Computed values

wurtzite ZnO with Mg on 33.3% of the cation sites, (0001) film at +2% biaxial strain, one quasi-random Zn32Mg16O48 cell, uniform polarization reversal through the layered hexagonal structure by DFT (PBEsol) (remark: the same calculation in r2SCAN+rVV10 missed its lab check; real films switch at far lower fields) → intrinsic coercive field for forward switching, from the steepest slope of the energy path 14.3 MV/cm, intrinsic E_c from the steepest slope of the path (backward) 14.3 MV/cm
RuOF3···SiCl3F product complex formed by gas-phase abstraction from RuOF4 by SiCl3, S = 1/2 by ωB97M-V//ωB97X-D3(BJ) (remark: not checked against measurements) → relative enthalpy at 298 K (vs. separated reactants) -411.8 kJ/mol
rupture of the Si–N linkage of Si(NH2)2F–NHSiH3 (a molecular model of silicon nitride) by H3PO4 and H3O⁺ acting together in water, 1 M pre-complexed etchant, +3 explicit H2O, associative route by r2SCAN-D4/SMD//B3LYP-D4 (remark: this method missed its lab check; in ωB97M-V/SMD it lies below a neighboring minimum, so is no barrier from that side) → G_rel of the 1st TS (forming Si–O bond, 25 °C, zero at separated reactants) -18.3 kJ/mol, ΔG(TS5) vs. separated reactants (H transfer, 25 °C) -131.2 kJ/mol
unmodified gold (111), ordered monolayer of the thiol C12H26S (R-SH → RS* + ½ H2, R = dodecyl), packing density 3.92 molecules/nm², 2 per supercell by optB88-vdW on rev-vdW-DF2 geometries (remark: not checked against measurements; noisy by about 0.05 eV; without the herringbone reconstruction) → work function Φ of the uncoated substrate 5.51 eV
bare Al0.25Ga0.75N(10-10), reaction NH3(g) → NH2* + H* (dissociative adsorption; NH2 goes to the Ga atom and H to the N atom) at two bonded surface atoms (bare Ga and bare N), A = 1.29 nm² per surface cell by RPBE//r2SCAN+rVV10 (remark: not checked against measurements; one random arrangement of the alloy) → E_rxn (product vs. separated reactants) -1.54 eV
Th segregated at the Σ9 (114)[1-10] symmetric tilt grain boundary in fcc Ir, most energetically favourable site, 1 impurity atom per 1.25 nm² by r2SCAN meta-GGA → distance between the thorium solute and its closest iridium neighbor 2.78 angstrom, Q_Bader(Th solute) 1.87 e, Voronoi volume of the Th solute 18.3 Å^3
gaseous Ti(allyl)Cl3, name: (allyl)trichlorotitanium by binary-encounter-Bethe (BEB) theory on Hartree-Fock orbitals with an ωB97M-V threshold (remark: not checked against measurements; Hartree-Fock's electronic state may differ from DFT's) → electron-impact TICS at 10 eV 0.103 Å², electron-impact TICS at 12 eV 0.403 Å², electron-impact TICS at 15 eV 2.20 Å², electron-impact TICS at 20 eV 6.58 Å², electron-impact TICS at 30 eV 12.7 Å², electron-impact TICS at 50 eV 17.8 Å²
V_O + N near the interface of a-SiO2 on a-InGaZnO4 (model 2), 1.2 Å deep in a-InGaZnO4, measured from interface 1 by HSE06 hybrid DFT (remark: one site in one model; this method missed its lab check) → Fermi contact coupling of 14N at the atom carrying the most spin, charge state +2 22.1 MHz
ferroelectric orthorhombic (Pca2_1) Hf0.5Zr0.5O2(001) sandwiched between short-circuited Si-terminated CoSi2(001) electrodes, 8 cation planes thick, ordered alloy, fluorite-type CoSi2 strained to fit the film, abrupt single-domain model, polarization counted from cubic fluorite, with 1 O removed for each outermost cation at its top interface, polarized away from the top interface by r2SCAN+rVV10 (remark: the same calculation in HSE06 missed its lab check; the electrode is strained by up to 5.1%) → electron Schottky barrier height with polarization pointing away from the interface 1.53 eV, Φ_n (P pointing toward the interface) 1.53 eV, hole barrier height for polarization directed away from the interface 3.07 eV, Φ_p (P pointing toward the interface) 3.08 eV
Ca adatom (single atom) on defect-free freestanding graphene by rev-vdW-DF2 on r2SCAN+rVV10 geometries (remark: not checked against measurements; assumes that the spin changes freely) → penetration barrier through the sheet from the landing site 10.78 eV
CH3CH2CH3 adsorbed on Al-terminated Al3Ta(110) by optB88-vdW//rev-vdW-DF2 (remark: the same calculation in rev-vdW-DF2 missed its lab check on binding energies) → harmonic Gibbs free energy of adsorption at 10 Pa and 200 °C 0.70 eV, harmonic Gibbs free energy of adsorption at 10 Pa and 300 °C 0.91 eV, harmonic Gibbs free energy of adsorption at 10 Pa and 400 °C 1.12 eV
reaction Al(CH3CH(CH2)CH3)2(acac)* → Al(CH3CH(CH2)CH3)2* + acac* on Al-terminated RuAl(100), acac: acetylacetonate by optB88-vdW//rev-vdW-DF2 (remark: the same calculation in rev-vdW-DF2 missed its lab check; a lower path, on which other bonds change too, may exist; a much lower path may exist; no saddle, and the path may rise further) → maximum energy along the proposed reaction path, relative to the adsorbed reactant 2.44 eV, E_a,app along the proposed path (gas-phase reactant as reference) -0.69 eV
bare In0.5Ga0.5As(110), etch step *AsH2 + *AsH → *As + AsH3(g) (AsH3 forming from AsH2 and a neighbouring AsH; once the site has reacted with 3 HF), 1.46 nm² cell by rev-vdW-DF2//r2SCAN+rVV10 (remark: not checked against measurements; a higher saddle may lie on the way; the alloy is an ordered stand-in; the initial surface may have a lower form; the saddle covers only a later part of the step; the saddle covers only part of the step) → backward barrier from the adsorbed product state 0.20 eV
an extra Li atom in borosilicate glass with four B to 15 Si, mean over cells' lowest sites by DD-PBE0 on r2SCAN geometries (remark: not checked against measurements; the glass is a bond-switching model; charge or spin leaves the guest in some cells) → ε(+1/0) − E_v 8.45 eV
N in place of O at the 180° domain wall on (11-20) in R3c LiNbO3, the Y wall, charge -1, defect at (0.25, 0.625, 0.875) of the non-polar parent's rhombohedral cell, one defect per 82 Å² of wall by PBEsol on r2SCAN+rVV10 geometries (remark: not checked against measurements) → pristine-wall migration barrier for the same area of wall 0.172 eV
amorphous Si3N4 with 4.3 F and 4.3 NH per nm², band of the N-H stretch of NH bonded to two Si (3 modes per cell), 1.2 nm² cell by DFT (PBEsol) (remark: one small patch, and a learned potential made the glass) → ⟨d⟩ of the stretching bonds 1.021 angstrom